- C$_{5}$NCl$_{5}$ (Pc, No. 7): r2SCAN+rVV10 bulk modulus 13 GPa
- TlGeBrF$_{2}$ (P2$_{1}$/m, No. 11): r2SCAN+rVV10 electron effective mass in a direction tilted 18 degrees from the a axis 0.30 m_0, electron effective mass along b 1.0 m_0, conduction-band effective mass at 18° from the normal to the (001) plane 2.1 m_0
- CeHf$_{7}$O$_{16}$ (P$\bar{1}$, No. 2): DFT-r2SCAN energy above the ground-state hull 33 meV atom⁻¹, atomization energy per atom 7.67 eV/atom, density 9.55 g/cm³, E$_{form}$ (SOC) -3.754 eV/atom
- Li3TaO4 (P2/c): DFT-r2SCAN stiffness coefficient c$_{11}$ 177 GPa, stiffness coefficient c$_{12}$ 54.6 GPa, stiffness coefficient c$_{13}$ 37.5 GPa, stiffness coefficient c$_{22}$ 195 GPa, stiffness coefficient c$_{23}$ 47.7 GPa, stiffness coefficient c$_{33}$ 271 GPa
- La$_{2}$Rh$_{3}$IrGa$_{4}$ (P$\bar{4}$m2, No. 115): DFT-r2SCAN formation energy per atom -0.88 eV/atom
- Co4InS8 (F-43m): DFT-r2SCAN first-neighbor distance r(Co–S) 2.23 Å, first-neighbor distance r(In–S) 2.42 Å
- La$_{3}$PtAg (P$\bar{1}$, No. 2): DFT-r2SCAN formation energy per atom -0.60 eV/atom
- SrNi2F6 (P-31m): r2SCAN+U shifted to the HSE06 gap long-wavelength refractive index 1.48, ε$_{∞}$ 2.19, optical constant n at 589 nm 1.49, long-wavelength refractive-index anisotropy 0.008, birefringence Δn at 589 nm 0.008, Abbe value 81